Calculated properties

1. PbSnAu2Ag2O4 (space group C2), +0.5% biaxial strain in the (001) plane: r²SCAN (remark: doubtful) total (electronic + ionic) dielectric constant 14.3
2. Zn4CdSe4Te (space group Cm): r2SCANh+SOC atomic volume 24.9 Å³/atom